First-principles data

ZnO, Pb_Zn defect, ground-state configuration in each charge state by DD-r2SCAN (remark: not checked against measurements) -> lowest principal elastic dipole moment at charge +1 and E_F = E_v (positive sign: defect expands the lattice) 12.6 eV, middle principal elastic dipole moment at charge +1, Fermi level at VBM (sign convention: positive expands the crystal) 13.8 eV, P_max(q = +1, E_F = E_VBM), largest eigenvalue of the elastic dipole tensor (positive = expansion) 13.8 eV
Si, nearest-neighbor Au_Si–F_i pair, ground-state configuration in each charge state by hybrid DFT (HSE06) -> lowest principal elastic dipole moment at charge -1 and E_F = E_v (positive sign: defect expands the lattice) -0.1 eV, middle principal elastic dipole moment at charge -1, Fermi level at VBM (sign convention: positive expands the crystal) 11.7 eV, P_max(q = -1, E_F = E_VBM), largest eigenvalue of the elastic dipole tensor (positive = expansion) 17.6 eV
α-Al2O3 in R-3c, nearest-neighbor Ca_Al–Hf_Al pair, ground-state configuration in each charge state by hybrid DFT (HSE06) (remark: the supercell may bias an open shell's anisotropy; not checked against measurements) -> lowest principal elastic dipole moment at charge +1 and E_F = E_v (positive sign: defect expands the lattice) 34.7 eV, middle principal elastic dipole moment at charge +1, Fermi level at VBM (sign convention: positive expands the crystal) 36.0 eV, P_max(q = +1, E_F = E_VBM), largest eigenvalue of the elastic dipole tensor (positive = expansion) 39.9 eV
ordered Hf0.5Zr0.5O2 in Pc, nearest-neighbor Mg_Hf–Sc_Hf pair, alloy with ordered site occupancies, energetically preferred defect structure taken separately for each charge by hybrid DFT (HSE06) (remark: the pair may not be bound; not checked against measurements) -> lowest principal elastic dipole moment at charge -3 and E_F = E_v (positive sign: defect expands the lattice) -0.3 eV, middle principal elastic dipole moment at charge -3, Fermi level at VBM (sign convention: positive expands the crystal) 9.0 eV, P_max(q = -3, E_F = E_VBM), largest eigenvalue of the elastic dipole tensor (positive = expansion) 10.1 eV